Computed values

| crystal | space group | method | result |
|---|---|---|---|
| Mg3InSn4 | P4/mmm | DFT-r2SCAN | electrons per atom (filled shells, In 5s) 1.5; band centre from the Fermi level (filled shells, In 5s) -4.53 eV; electrons per atom (filled shells, In 5p) 1.9; band centre from the Fermi level (filled shells, In 5p) -4.26 eV; electrons per atom (filled shells, Sn 5s) 1.7; band centre from the Fermi level (filled shells, Sn 5s) -6.98 eV |
| C16H12N2NiO8S4 | P-1 | r2SCAN+rVV10 shifted to the HSE06 gap | refractive index at long wavelengths 1.93; electronic permittivity 3.72; refractive index at 589 nm 2.06; birefringence at long wavelengths 0.673; birefringence at 589 nm 0.887; onset of direct absorption at 1 per μm 2.74 eV |
| K2CeBr2Cl4 | C2/m | r2SCAN+rVV10 | field gradient Vzz (K) -0.44 ×10²¹ V/m²; field gradient's asymmetry (K) 0.71; quadrupole coupling size (K) 0.645 MHz; highest NQR line (K) 0.349 MHz; field gradient Vzz (Ce) -5.22 ×10²¹ V/m²; field gradient's asymmetry (Ce) 0.79 |
| CsCdAlF6 | Imma | DFT-r2SCAN | nearest neighbours (Al–F) 1.80 Å; nearest neighbours (Cd–F) 2.18 Å; nearest neighbours (Cs–F) 3.02 Å |
| Sr3CaU2N6 | C2/m | r2SCAN shifted to the HSE06 gap | calculated onset above band gap 0.10 eV; onset of direct absorption at 10 per μm 3.80 eV; direct absorption at 589 nm 1.2 per μm; efficiency of an ideal solar cell 0.5 μm thick by direct absorption 20.3 % |
| La6Ge2PN | P21/c | r2SCAN+rVV10 | field gradient Vzz (N) 0.46 ×10²¹ V/m²; field gradient's asymmetry (N) 0.43; quadrupole coupling size (N) 0.226 MHz; highest NQR line (N) 0.194 MHz |
| Ca3P14 | P21/c | DFT-r2SCAN | electron density of states mass 1.4 m_e; effective density of conduction states at 300 K 4.3e+19 per cm³; distance to the next conduction band 0.00 eV; hole mass 1.2 m_e; hole density of states mass 1.2 m_e; effective density of valence states at 300 K 3.1e+19 per cm³ |
| Pb3Te2I2 | C2/m | r2SCAN+rVV10 | distance to the next valence band 0.50 eV |
| CaTa2Ir2 | I4/mmm | DFT-r2SCAN | absorption of a small sphere in water (400 to 700 nm) 14 μm²/μm³; absorption of a small sphere in water (700 to 1350 nm) 7.8 μm²/μm³ |
| Ca2NbN3 | C2/c | DFT-r2SCAN | electron effective mass 0.57 m_e |
| Zr3Sn | Pmmn | DFT-r2SCAN | mean Bader basin volume (Zr) 20.0 Å³; mean Bader basin volume (Sn) 29.7 Å³ |
| Ba3SrPt2O9 | P-3m1 | DFT-r2SCAN | mean Bader basin volume (Ba) 23.0 Å³; mean Bader basin volume (Sr) 14.4 Å³; mean Bader basin volume (Pt) 11.5 Å³; mean Bader basin volume (O) 12.9 Å³ |
| Mg2InGa3 | C2/c | DFT-r2SCAN | permittivity at 633 nm (ε1) -43; permittivity at 633 nm (ε2) 22 |
| SnB5O7F3 | Cmc21 | DFT-r2SCAN | electrons per atom (filled shells, Sn 5s) 1.9; band centre from the valence band top (filled shells, Sn 5s) -2.78 eV; electrons per atom (filled shells, Sn 5p) 0.7; band centre from the valence band top (filled shells, Sn 5p) -4.16 eV; electrons per atom (filled shells, B 2p) 1.0; band centre from the valence band top (filled shells, B 2p) -6.26 eV |
| Li2CaRhF8 | Cmmm | DFT-r2SCAN | magnetic moment 0.00 μB/atom |
| Ti3PdO | Pm-3m | DFT-r2SCAN | interband ε2 (0.5 eV) 60; interband ε2 (0.75 eV) 42; interband ε2 (1 eV) 35; interband ε2 (1.25 eV) 32; interband ε2 (1.5 eV) 31; interband ε2 (2 eV) 20 |